Task: estimate the PET-OMat-S+D3(BJ) (machine-learned potential) result for Sr2SCl2 (space group P-3m1).
Answer: bulk modulus 25 GPa

Q: What does DFT-r2SCAN give for AlB2N3 (space group P63mc) (at 12 GPa)?
A: The lattice constant a is 2.711 Å, the lattice constant c is 13.45 Å, the density is 3.516 g/cm³, the mean distance to the nearest neighbour is 1.581 Å, the shortest distance from Al to its first shell of neighbours is 1.743 Å and the longest distance from Al to its first shell of neighbours is 1.858 Å.

Task: estimate the BEEF-vdW result for In4Sb3Bi (space group P-43m) (+3% biaxial strain in the (001) plane).
Answer: energy relative to the unstrained cell 8.860 meV/atom and mean in-plane stress, positive in tension 1.222 GPa

Task: estimate the DFT-PBEsol result for ordered AlP0.875As0.125 (space group P3m1).
Answer: lowest optical phonon at the zone centre (negative if imaginary) 43.55 cm⁻¹, mean electronic relative permittivity 8.523, mean lattice thermal conductivity at 300 K 41.06 W/(m K), lattice thermal conductivity across the c axis at 300 K 49.30 W/(m K), lattice thermal conductivity along the c axis at 300 K 24.58 W/(m K) and mean lattice thermal conductivity at 300 K with a single isotope of each element 41.06 W/(m K)

Q: What does DFT-PBEsol give for Cd6HgTe7 (space group R3m) (remark: without LO-TO splitting)?
A: The highest zone-center phonon is 160 cm⁻¹.

Q: What does DFT-PBEsol give for Pt2B (space group Pnnm)?
A: The density of states within about 0.2 eV of the Fermi level is 0.242 states/eV per atom, the shear modulus (Hill average) is 61.82 GPa, the Young's modulus (Hill average) is 171.5 GPa, the Poisson's ratio (Hill average) is 0.387, the longitudinal speed of sound in a polycrystal is 4.416 km/s and the transverse speed of sound in a polycrystal is 1.893 km/s.

Q: What does DFT-r2SCAN give for MgCdGe4 (space group P2/m)?
A: The density is 5.445 g/cm³, the mean distance to the nearest neighbour is 2.645 Å, the mean distance from Mg to its 8 nearest neighbours is 2.932 Å and the mean distance from Cd to its 8 nearest neighbours is 2.980 Å.

Task: estimate the WC result for Ti3WCN3 (space group P4/mmm).
Answer: density of states within about 0.2 eV of the Fermi level 0.440 states/eV per atom

Q: What does DFT-HSE06 give for CsRbH2I4 (space group I422)?
A: The electron effective mass is 0.32 electron masses.

Q: What does WC give for K2TiH6 (space group P-62m)?
A: The formation energy is -0.38 eV per atom.

Task: estimate the BEEF-vdW result for LiCuGa2Se4 (space group I-42m) (+0.5% uniaxial strain along [100]).
Answer: calculated smallest direct gap 0.438 eV

Task: estimate the DFT-PBEsol result for WFe3Si2 (space group P4/mmm) (+1.5% uniaxial strain along [100], other dimensions held).
Answer: calculated band gap 0.00 eV